First-principles data

Crystal & Symmetry & Case & Functional & Remark & Result \\
\hline
Zr₃Sc₃Ru₂Pd₄ & I4/mmm & - & DFT-PBEsol & without LO-TO splitting & top zone-centre optical mode 261 cm^-1 \\
Hf4N & Pm-3m & - & TM & - & mean atomic volume 17.9 Å^3/atom \\
Ca₂CdTe₂S & Immm & - & DFT-PBEsol & - & mean atomic volume 27.4 Å^3/atom \\
Sn8PbSi & I-4 & on the lattice of Sn8GeSi & hybrid DFT (HSE06) & - & DOS within ~0.2 eV of E_F 0.008 states/eV per atom \\
InGa₄PBi₄ & R3m & using the InGa₄PSb₄ cell parameters & DFT-PBEsol & - & DOS within ~0.2 eV of E_F 0.126 states/eV per atom \\
Sr₄Mg₂BiAsSb₂ & Pm & using the Ba₄Mg₂BiAsSb₂ cell parameters & DFT-PBEsol & - & computed energy band gap 0.69 eV \\
TiSe₃ & P2₁/m & - & r2SCAN+D3(BJ) & - & mean atomic volume 21.6 Å^3/atom \\
Ti₂MoPt & Fm3̄m & - & LAK & - & mean atomic volume 15.9 Å^3/atom \\